When KRb2TeF [P4/mmm] is calculated with DFT-PBEsol, the volume per atom is 31.4 Å3/atom.

When hexagonal AgRb3Te [P63/m, No. 176] is calculated with DFT-HSE06, the volume per atom is 45.8 Å3/atom.